Calculated properties

Task: estimate the GGA-PBEsol result for rhombohedral TaWC2 in R-3m, #166 (ε = +1.6% along [1-100], all other strain components zero).
Answer: mean nearest-neighbor separation 2.198 Å, smallest first-neighbour distance of tungsten 2.192 Å and longest W–X distance (X = first-shell neighbor) 2.210 Å

Task: estimate the GGA-PBEsol result for orthorhombic Ta2NbSi6 in C222, #21 (ε = +2.4% along [010], all other strain components zero).
Answer: mean nearest-neighbor separation 2.577 Å, smallest first-neighbour distance of tantalum 2.615 Å and longest Ta–X distance (X = first-shell neighbor) 2.832 Å

Task: estimate the GGA-PBEsol result for orthorhombic FeCoPdRh in Pmmm, #47 (lattice parameters set to FeCoPdNi values).
Answer: mean nearest-neighbor separation 2.528 Å and average distance from the Rh site to its 12 nearest neighbors 2.556 Å

Q: What does GGA-PBEsol give for CaZrTa2O8 in C2 (-1.5% biaxial strain in the (100) plane, other dimensions held)?
A: The mean nearest-neighbor separation is 1.952 Å, the smallest first-neighbour distance of zirconium is 2.132 Å and the longest Zr–X distance (X = first-shell neighbor) is 2.340 Å.

Q: What does GGA-PBE give for monoclinic CoGe in C2/m, #12 ([010]–[100] shear strain: +1.5%)?
A: The mean nearest-neighbor separation is 2.390 Å, the smallest first-neighbour distance of cobalt is 2.366 Å and the longest Co–X distance (X = first-shell neighbor) is 2.731 Å.

Task: estimate the LDA result for trigonal Ga2AlAs3 in P3m1, #156 (lattice parameters set to Ga2AlP3 values).
Answer: mean nearest-neighbor separation 2.341 Å and average distance from the As site to its 4 nearest neighbors 2.343 Å

Q: What does GGA-PBEsol give for BiFeO3 in P4mm (on the lattice of BiRuO3)?
A: The mean nearest-neighbor separation is 2.034 Å and the average distance from the Fe site to its 6 nearest neighbors is 1.992 Å.

Q: What does GGA-PBEsol give for orthorhombic Pb2ZrTiO6 in Pmm2, #25 (+3% (001) biaxial strain) (remark: doubtful: the cells may differ in a second way, such as a distortion that only some of them made, so their differences needn't come from the stated change)?
A: The mean nearest-neighbor separation is 2.018 Å, the smallest first-neighbour distance of titanium is 1.812 Å, the longest Ti–X distance (X = first-shell neighbor) is 2.254 Å and the (001) out-of-plane strain is -4.529 %.

Task: estimate the GGA-PBE result for orthorhombic CaMnSnO4 in Imma, #74 (ε = +3% along [100], all other strain components zero).
Answer: mean nearest-neighbor separation 2.154 Å, smallest first-neighbour distance of manganese 2.209 Å and longest Mn–X distance (X = first-shell neighbor) 2.341 Å

Task: estimate the GGA-PBE result for orthorhombic Hg2ZnTe3 in Imm2, #44 (ε = -2.25% along [100], all other strain components zero).
Answer: mean nearest-neighbor separation 2.729 Å, smallest first-neighbour distance of tellurium 2.664 Å and longest Te–X distance (X = first-shell neighbor) 2.859 Å

Q: What does GGA-PBEsol give for 4H-Ge (ε_biax = +3% in the (0001) plane, all other strains zero)?
A: The mean nearest-neighbor separation is 2.494 Å, the smallest first-neighbour distance of germanium is 2.479 Å and the longest Ge–X distance (X = first-shell neighbor) is 2.518 Å.

Q: What does GGA-PBEsol give for orthorhombic Fe6CoPd in Amm2, #38 ([100]–[010] shear strain: +2.25%)?
A: The mean nearest-neighbor separation is 2.427 Å, the smallest first-neighbour distance of palladium is 2.477 Å and the longest Pd–X distance (X = first-shell neighbor) is 2.885 Å.

Q: What does r²SCAN give for rhombohedral AuAgAl in R3m, #160 (lattice parameters set to AuAgIn values)?
A: The mean nearest-neighbor separation is 2.745 Å and the average distance from the Al site to its 12 nearest neighbors is 2.967 Å.

Task: estimate the GGA-PBE result for monoclinic TiMo2NiSi4 in Pm, #6 (ε = -3% along [100], all other strain components zero).
Answer: mean nearest-neighbor separation 2.387 Å, smallest first-neighbour distance of nickel 2.283 Å and longest Ni–X distance (X = first-shell neighbor) 2.520 Å

Q: What does GGA-PBEsol give for tetragonal Al2InN3 in I4/mmm, #139 (lattice parameters set to Sc2InN3 values)?
A: The mean nearest-neighbor separation is 2.088 Å and the average distance from the Al site to its 6 nearest neighbors is 2.245 Å.

Task: estimate the GGA-PBEsol result for an isolated sheet of WSO6.
Answer: mean nearest-neighbor separation 1.717 Å, thickness excluding van der Waals radii 6.866 Å, a-axis lattice constant 3.547 Å, lattice parameter b 3.550 Å and mean distance between the S site and its first-shell neighbors 1.419 Å

Q: What does GGA-PBEsol give for ZrCo2 in Fd-3m (on the lattice of ZrW2)?
A: The mean nearest-neighbor separation is 2.835 Å and the average distance from the Co site to its 6 nearest neighbors is 2.681 Å.

Q: What does r²SCAN give for tetragonal MoPd2NiGe2 in P-4m2, #115 (-1.6% (100) biaxial strain) (remark: doubtful: the cells may differ in a second way, such as a distortion that only some of them made, so their differences needn't come from the stated change)?
A: The mean nearest-neighbor separation is 2.459 Å, the smallest first-neighbour distance of molybdenum is 2.523 Å and the longest Mo–X distance (X = first-shell neighbor) is 2.582 Å.

Task: estimate the GGA-PBE result for goethite (HFeO2) (ε_biax = +3% in the (010) plane, all other strains zero).
Answer: mean nearest-neighbor separation 1.441 Å, smallest first-neighbour distance of hydrogen 0.985 Å and longest H–X distance (X = first-shell neighbor) 0.985 Å

Q: What does GGA-PBEsol give for monoclinic Pb3Sn2TiO9 in Pm, #6 (ε_biax = +1.6% in the (001) plane, all other strains zero)?
A: The mean nearest-neighbor separation is 2.069 Å, the smallest first-neighbour distance of lead is 2.357 Å and the longest Pb–X distance (X = first-shell neighbor) is 2.694 Å.

Q: What does GGA-PBE give for hexagonal LaPd5 in P6/mmm, #191 (lattice parameters set to LaNi5 values)?
A: The mean nearest-neighbor separation is 2.531 Å and the mean distance between the Pd site and its first-shell neighbors is 2.473 Å.

Task: estimate the GGA-PBE result for In2AlAs2Sb in Imm2 (+1.5% shear strain between [010] and [001]).
Answer: mean nearest-neighbor separation 2.628 Å, smallest first-neighbour distance of aluminum 2.548 Å and longest Al–X distance (X = first-shell neighbor) 2.682 Å

Task: estimate the GGA-PBEsol result for InAlO3 in R32 (on the lattice of InGaO3).
Answer: mean nearest-neighbor separation 2.013 Å and average distance from the Al site to its 6 nearest neighbors 1.993 Å

Q: What does GGA-PBE give for TiReSi in P-62m (+3% uniaxial strain along [0001], other dimensions held)?
A: The mean nearest-neighbor separation is 2.538 Å, the smallest first-neighbour distance of titanium is 2.660 Å and the longest Ti–X distance (X = first-shell neighbor) is 2.941 Å.

Task: estimate the GGA-PBE result for rhombohedral Li2TaNbO6 in R-3, #148 (ε = +1.5% along [1-100], all other strain components zero).
Answer: mean nearest-neighbor separation 2.005 Å, smallest first-neighbour distance of oxygen 1.993 Å and longest O–X distance (X = first-shell neighbor) 2.047 Å

Q: What does r²SCAN give for tetragonal SnSi4Ge5 in I-4, #82 (ε = +1.6% along [001], all other strain components zero)?
A: The mean nearest-neighbor separation is 2.435 Å, the smallest first-neighbour distance of silicon is 2.411 Å and the longest Si–X distance (X = first-shell neighbor) is 2.435 Å.

Task: estimate the GGA-PBEsol result for alpha-Si3N4 (ε_biax = -2.25% in the (0001) plane, all other strains zero).
Answer: mean nearest-neighbor separation 1.710 Å, smallest first-neighbour distance of nitrogen 1.705 Å and longest N–X distance (X = first-shell neighbor) 1.732 Å

Task: estimate the GGA-PBE result for tetragonal Ba2NbZrO6 in P4/mmm, #123 ([110]–[001] shear strain: +6.75%).
Answer: mean nearest-neighbor separation 2.233 Å, smallest first-neighbour distance of oxygen 2.044 Å and longest O–X distance (X = first-shell neighbor) 2.148 Å

Task: estimate the GGA-PBEsol result for orthorhombic RbInCu2O4 in Amm2, #38 (lattice parameters set to KInCu2O4 values).
Answer: mean nearest-neighbor separation 1.967 Å and average distance from the Rb site to its 7 nearest neighbors 2.563 Å

Task: estimate the GGA-PBE result for hexagonal PdNiAs in P-62m, #189 (ε = +3.6% along [11-20], all other strain components zero).
Answer: mean nearest-neighbor separation 2.462 Å, smallest first-neighbour distance of palladium 2.555 Å and longest Pd–X distance (X = first-shell neighbor) 3.391 Å

Task: estimate the GGA-PBEsol result for YIn7N8 in P4/mmm (on the lattice of YSc7N8).
Answer: mean nearest-neighbor separation 2.241 Å and average distance from the In site to its 6 nearest neighbors 2.262 Å

Task: estimate the GGA-PBEsol result for rhombohedral HfZrC2 in R-3m, #166 (ε_biax = -1.5% in the (0001) plane, all other strains zero).
Answer: mean nearest-neighbor separation 2.292 Å, smallest first-neighbour distance of zirconium 2.305 Å and longest Zr–X distance (X = first-shell neighbor) 2.308 Å